| crystal | space group | method | theoretical minimum direct band gap [eV] |
|---|---|---|---|
| TiAs$_{2}$O$_{6}$F$_{2}$ | P$\bar{3}$ | rVV10 | 3.033 |